Calculated properties

At the r2SCAN molecular dynamics level, the recoil ejection of Al from the surface of bare Al(111) (kick along the outward normal to the Al atom, which has 9 Al-Al bonds to the surface and is outermost, 0.83 nm² cell at 0 K, one trajectory after a recoil of 4.55 eV) shows a normal kinetic energy of the Al atom at 81.32 fs of 1.08 eV and a normal kinetic energy of the Al atom at 102.86 fs of 0.64 eV.